DFT results

orthorhombic Ti₂CSi (space group Imm2, orthorhombic) was studied in PET-MAD-S 1.6 (machine-learned potential), where its ΔH_f equals -0.53 eV atom⁻¹.
rhombohedral SnZn₄Te₅ (space group R3̄m, rhombohedral) was studied in DFT (PBEsol), where its ΔH_f equals -0.19 eV atom⁻¹.
Within DFT (r2SCAN), orthorhombic AlZn₂Ti₃ (space group Cmmm, orthorhombic) is found to have a ΔH_f of -0.30 eV atom⁻¹.
Within PET-OMAD-S (machine-learned potential), hexagonal Ru₅Nb (space group P6̄2m, hexagonal) is found to have a ΔH_f of -0.05 eV atom⁻¹.
Within r²SCAN+SOC, tetragonal Al₃Rh₄Ti (space group P4/mmm, tetragonal) is found to have a ΔH_f of -1.11 eV atom⁻¹.
Y2PtAu (space group Amm2) was studied in DFT (PBEsol), where its ΔH_f equals -1.06 eV atom⁻¹.
tetragonal PtBaRb₂O₄ (space group I4̄m2, tetragonal) was studied in r²SCAN+D3(BJ)-ATM, where its ΔH_f equals -1.57 eV atom⁻¹.
Within OFR2, cubic PdAuSb (space group P2₁3, cubic) is found to have a ΔH_f of -0.17 eV atom⁻¹.
Within DFT (PBEsol), MgYAlPb2 (space group P3m1) is found to have a ΔH_f of -0.18 eV atom⁻¹.
tetragonal Ag₈Pd (space group I4/mmm, tetragonal) was studied in DFT (PBEsol), where its ΔH_f equals -0.03 eV atom⁻¹.
orthorhombic Mo₂YLaN₆ (space group Amm2, orthorhombic) was studied in DFT (PBEsol), where its ΔH_f equals -0.95 eV atom⁻¹.
Within DFT (r2SCAN), monoclinic HgCd₂MgTe₄ (space group P2/m, monoclinic) is found to have a ΔH_f of -0.44 eV atom⁻¹.
Within OFR2, monoclinic PtHfSSe₃ (space group Pm, monoclinic) (remark: doubtful: it includes the strain energy of another functional's geometry) is found to have a ΔH_f of -0.91 eV atom⁻¹.
monoclinic MoHfS₄ (space group C2/c, monoclinic) was studied in SOGGA (remark: doubtful: it includes the strain energy of another functional's geometry), where its ΔH_f equals -1.05 eV atom⁻¹.
Within SevenNet-l3i5 (machine-learned potential), rhombohedral Sn₃Bi₂Sb₆ (space group R3m, rhombohedral) is found to have a ΔH_f of 0.00 eV atom⁻¹.
rhombohedral CuAgBa₂ (space group R3m, rhombohedral) was studied in AM05, where its ΔH_f equals -0.01 eV atom⁻¹.
triclinic Pt₃Se₂S₆ (space group P1, triclinic) was studied in DFT (PBEsol), where its ΔH_f equals -0.23 eV atom⁻¹.
Within AM05, rhombohedral ZnCuPtSr (space group R3m, rhombohedral) (remark: doubtful: it includes the strain energy of another functional's geometry) is found to have a ΔH_f of -0.42 eV atom⁻¹.
orthorhombic Sn₃Cu₄Au (space group Pmm2, orthorhombic) was studied in DFT (LDA), where its ΔH_f equals 0.08 eV atom⁻¹.
Within MS1, orthorhombic TaBa₂ScO₆ (space group Amm2, orthorhombic) is found to have a ΔH_f of -3.28 eV atom⁻¹.
Y3ScPt4 (space group P4/mmm) was studied in vdW-DF3-opt2, where its ΔH_f equals -1.23 eV atom⁻¹.
SrCuGa3 (space group I4mm) was studied in MACE-MPA-0 (machine-learned potential), where its ΔH_f equals -0.40 eV atom⁻¹.
tetragonal CdRu₂Y₃ (space group P4/mmm, tetragonal) was studied in DFT (r2SCAN), where its ΔH_f equals -0.40 eV atom⁻¹.
Within DFT (PBEsol), cubic Mo₂W (space group Fd3̄m, cubic) is found to have a ΔH_f of 0.39 eV atom⁻¹.